Calculated properties

Crystal  Symmetry  Functional  Lattice thermal conductivity at room temperature, averaged over x, y and z [W/mK]  Basal-plane (⊥ c) lattice thermal conductivity at room temperature [W/mK]  κph ∥ c at room temperature [W/mK]  Lattice thermal conductivity (κxx + κyy + κzz)/3 at room temperature with one isotope per element [W/mK]
ZnHfN2  P3m1  PET-OMat-S (machine-learned potential)  7.695  8.342  6.402  7.807